1. freestanding rutile-type TiO₂ (P42/mnm) nanosheet with (110) faces and a thickness of 6 cation layers, 2×1 surface cell, unpassivated surfaces, 1 Zn_Ti and 1 V_O per 38 Å² supercell, dopants in the first (outermost) cation layer: r2SCAN on r2SCAN+rVV10 geometries (remark: not checked against measurements) solution energy (taking up wurtzite ZnO and giving off rutile TiO2) 1.282 eV per Zn, vacuum-level step change ΔΔE_vac (doped minus undoped, dopant side minus opposite side) -0.37 eV